formula; symmetry; theory; remark; mixing enthalpy with respect to P21/m SrYAuSe3 and P21/m SrYAuS3 [meV/atom]
ordered SrYAuSe1.5S1.5; Pm, No. 6; DFT-HSE06; doubtful: the cell and its end members may not have kept one structure; 31.17